Computed values

Formula  System  Method  Remark  Result
pristine TiN(100)  reaction Ru(EtCp)2 → C14H17Ru* + H* (by C-H scission, on the surface's metal atoms; Ru(EtCp)2 = bis(ethylcyclopentadienyl)ruthenium) at a full inhibitor layer of methanesulfonic acid (bound by MeSO3H → CH3SO3* + ½ H2; 5.6 per nm²), surface cell area 1.78 nm², p = 10 Pa  transition-state theory on r2SCAN+rVV10  not checked against measurements; a surface atom is drawn up, over an unknown barrier; from a constrained structure, not a true saddle; its electronic state is in doubt; with estimated vibrations  Arrhenius activation energy of the reaction from the adsorbed state (250 °C) 6.55 eV; log10 of the prefactor of the reaction from the adsorbed state in s⁻¹ (250 °C) 13.5; log10 of the rate constant of the reaction from the adsorbed state in s⁻¹ (250 °C) -49.7; log10 of the reaction probability per collision (250 °C) -62.5
clean W(110)  reaction [C4H9S]* + Mo(PhEt)2 → [C4H9S]Mo(PhEt)* + PhEt (Mo(PhEt)2 = bis(ethylbenzene)molybdenum) at a full inhibitor layer of butanethiol (bound by BuSH → C4H9S* + ½ H2; 6.1 per nm²), slab cell with a surface area of 1.48 nm²  r2SCAN+rVV10  not checked against measurements; from a constrained structure, not a true saddle; its electronic state is in doubt  activation barrier (from the adsorbed state) 9.75 eV
bare amorphous HfO₂ surface  reaction Ru(EtCp)2 → Ru(EtCp)* + EtCp* (Ru(EtCp)2 = bis(ethylcyclopentadienyl)ruthenium), surface cell area 1.19 nm², p = 10 Pa  transition-state theory on ωB97M-V//r2SCAN+rVV10  r2SCAN+rVV10 missed its lab check on sticking probabilities; a lower path may exist; crowded by its periodic images; one patch of a glass that a learned potential made  Arrhenius activation energy of the reaction from the adsorbed state (250 °C) 2.62 eV; log10 of the rate constant of the reaction from the adsorbed state in s⁻¹ (250 °C) -12.0; log10 of the forward rate per site in s⁻¹, ignoring the reverse reaction (250 °C) -12.1
non-crystalline Al₂O₃ with 7.2 surface OH groups per square nanometer  reaction C8H11O2Si* + H2 → C8H12O2Si + H* at a full inhibitor layer of trimethoxy(phenyl)silane (bound by SiPh(OMe)3 + H* → SiC8H11O2* + CH4O; 1.8 per nm²), slab cell with a surface area of 1.11 nm²  rev-vdW-DF2//r2SCAN+rVV10  r2SCAN+rVV10 missed its lab check on layers' densities and losses; one patch of a glass that a learned potential made; the slab has a lower form  reaction energy (from the separated reactants to the separated products) 2.21 eV
clean Mo(110)  reaction AlCl3 → AlCl* + Cl* + Cl* at a full inhibitor layer of (dimethylamino)trimethylsilane (bound by SiMe3(NMe2) → SiC5H14N* + ½ H2; 2.0 per nm²), surface cell area 1.54 nm², p = 10 Pa  transition-state theory on rev-vdW-DF2//r2SCAN+rVV10  not checked against measurements; a higher saddle may lie on the way; the inhibitors move aside, over an unknown barrier; with estimated vibrations  log10 of the net rate per site in s⁻¹, ignoring competing reactions (150 °C) 4.3; log10 of the net rate per site in s⁻¹, ignoring competing reactions (250 °C) 4.2; log10 of the net rate per site in s⁻¹, ignoring competing reactions (350 °C) 3.9
clean C54-TiSi₂(001)  reaction Hf(NMe2)4 → C8H23HfN4* + H* (by C-H scission; Hf(NMe2)4 = tetrakis(dimethylamido)hafnium) at a full inhibitor layer of ethanol (bound by EtOH → C2H5O* + H*; 5.1 per nm²), less one molecule per cell,, surface cell area 1.57 nm², p = 10 Pa  transition-state theory on rev-vdW-DF2//r2SCAN+rVV10  not checked against measurements; a lower path may exist; a product has no bond to the surface, and might desorb; assumes that the H is carried off; the inhibitors move aside, over an unknown barrier; the slab has a lower form; with estimated vibrations  log10 of the net rate per site in s⁻¹, ignoring competing reactions (150 °C) -20.2; log10 of the net rate per site in s⁻¹, ignoring competing reactions (250 °C) -17.7; log10 of the net rate per site in s⁻¹, ignoring competing reactions (350 °C) -16.0
amorphous MoO3 with 4.1 OH per nm² (a model of molybdenum's native oxide)  reaction Ru(tmm)(CO)3 → Ru(tmm)(CO)2* + CO (Ru(tmm)(CO)3 = tricarbonyl(trimethylenemethane)ruthenium) at a full inhibitor layer of pyridine (bound by pyridine → C5H4N* + H*; 2.0 per nm²), less one molecule per cell,, 1.46 nm² cell, gas at 10 Pa  transition-state theory on rev-vdW-DF2//r2SCAN+rVV10  not checked against measurements; from a constrained structure, not a true saddle; one patch of a glass that a learned potential made; with estimated vibrations  log10 of the net rate per site in s⁻¹, ignoring competing reactions (150 °C) -13.8; log10 of the net rate per site in s⁻¹, ignoring competing reactions (250 °C) -11.1; log10 of the net rate per site in s⁻¹, ignoring competing reactions (350 °C) -9.3
bare Rh(111)  reaction Ru(EtCp)2 → Ru(EtCp)* + EtCp* (Ru(EtCp)2 = bis(ethylcyclopentadienyl)ruthenium), 0.99 nm² cell  RPBE//r2SCAN+rVV10  r2SCAN+rVV10 missed its lab check on barriers; a higher saddle may lie on the way; crowded by its periodic images; its electronic state is in doubt; r2SCAN+rVV10's magnetism here may be an artefact; the adsorbed molecule has a nearly broken bond  activation barrier (from the adsorbed state) -0.01 eV
pristine NiAl(110)  reaction Hf(NMe2)4 → Hf(NMe2)3* + NMe2* (Hf(NMe2)4 = tetrakis(dimethylamido)hafnium) at a full inhibitor layer of butanethiol (bound by BuSH → C4H9S* + ½ H2; 6.5 per nm²), slab cell with a surface area of 0.92 nm²  optB88-vdW//r2SCAN+rVV10  not checked against measurements; a product has no bond to the surface, and might desorb; a surface atom is drawn up, over an unknown barrier; includes a rearrangement of the surface  reaction energy (from the separated reactants to the adsorbed products) 0.52 eV
bare Cu(111)  reaction [C6H6N]* + SiH2(NEt2)2 → NEt2* + [C6H6N]SiH2(NEt2) (SiH2(NEt2)2 = bis(diethylamino)silane) at a full inhibitor layer of aniline (bound by aniline → C6H6N* + ½ H2; 5.4 per nm²), 1.48 nm² cell, gas at 10 Pa  transition-state theory on optB88-vdW//r2SCAN+rVV10  not checked against measurements; a higher saddle may lie on the way; a surface atom is drawn up, over an unknown barrier; an unconfirmed saddle; the separated products may be too high; the top may be a constrained point on the way into the layer; with estimated vibrations  log10 of the net rate per site in s⁻¹, ignoring competing reactions (150 °C) -25.2; log10 of the net rate per site in s⁻¹, ignoring competing reactions (250 °C) -20.1; log10 of the net rate per site in s⁻¹, ignoring competing reactions (350 °C) -16.7
Si₀.₅Ge₀.₅(100) surface in which each Si–Ge dimer has OH on Si and H on Ge, with the OH alternating between the two sides of the row  MoO2Cl2 adsorbed, slab cell with a surface area of 1.22 nm²  transition-state theory on rev-vdW-DF2//r2SCAN+rVV10  not checked against measurements; a lower, reacted state exists; one random arrangement of the alloy  Arrhenius activation energy of molecular desorption (250 °C) 0.65 eV; log10 of the rate constant of molecular desorption in s⁻¹ (150 °C) 9.9; log10 of the rate constant of molecular desorption in s⁻¹ (250 °C) 11.4; log10 of the rate constant of molecular desorption in s⁻¹ (350 °C) 12.4; log10 of the rate constant of molecular desorption in s⁻¹ (450 °C) 13.1
hydroxylated rutile SnO2(110), with 4.7 terminal OH and 4.7 bridging OH per nm²  reaction Ru(tmm)(CO)3 → Ru(tmm)(CO)2* + CO (Ru(tmm)(CO)3 = tricarbonyl(trimethylenemethane)ruthenium), 1.29 nm² cell  rev-vdW-DF2//r2SCAN+rVV10  r2SCAN+rVV10 missed its lab check on barriers; sensitive to the slab's thickness  activation barrier (from the adsorbed state) 1.62 eV; transition-state energy (relative to the separated reactants) 1.18 eV
clean Co(0001)  dicobalt hexacarbonyl tert-butylacetylene adsorbed, slab cell with a surface area of 1.47 nm²  r2SCAN+rVV10  -  molecular adsorption energy (negative if bound) -4.59 eV
amorphous SiO2 with 4.1 OH per nm²  reaction [C6H5O]* + HfCl4 → Cl* + [C6H5O]HfCl3 at a full inhibitor layer of phenol (bound by phenol + OH* → C6H5O* + H2O; 4.1 per nm²), 1.45 nm² cell  HSE06-D3(BJ)//r2SCAN+rVV10  not checked against measurements; one patch of a glass that a learned potential made; the slab has a lower form  transition-state energy (relative to the separated reactants) 1.84 eV; activation barrier (from the adsorbed state) 2.53 eV; reaction energy (from the separated reactants to the adsorbed products) -0.01 eV; reaction energy (from the separated reactants to the separated products) 0.72 eV
a-Si₃N₄ with 4.3 NH₂/nm² and 4.3 NH/nm²  HfCl4 adsorbed on a full inhibitor layer of phenol (bound by phenol → C6H5O* + H*; 1.7 per nm²), less one molecule per cell,, slab cell with a surface area of 1.16 nm²  r2SCAN+rVV10  one patch of a glass that a learned potential made; the slab has a lower form  shortest distance from the molecule's Cl to the surface's H 2.15 Å; shortest distance from the molecule's Hf to the surface's N 2.32 Å; height of the precursor's Hf above the undisturbed layer's top heavy atom -2.3 Å; net Bader charge of the adsorbed molecule -0.15 e
non-crystalline RuO₂ skin on Ru(0001) carrying 3.8 OH groups per nm² (native oxide of ruthenium, modelled)  reaction O-H* + Ru(EtCp)2 → O-Ru(EtCp)* + EtCpH (Ru(EtCp)2 = bis(ethylcyclopentadienyl)ruthenium) at a full inhibitor layer of pyridine (bound by pyridine → pyridine*; 1.9 per nm²), less one molecule per cell,, slab cell with a surface area of 1.57 nm²  rev-vdW-DF2//r2SCAN+rVV10  not checked against measurements; its electronic state is in doubt; one patch of a glass that a learned potential made  transition-state energy (relative to the separated reactants) 0.67 eV; activation barrier (from the adsorbed state) 1.90 eV; shift of the transition-state energy by the inhibitor (inhibited less uninhibited surface, each at its best site) 0.21 eV; reaction energy (from the separated reactants to the adsorbed products) 0.08 eV; reaction energy (from the separated reactants to the separated products) 1.28 eV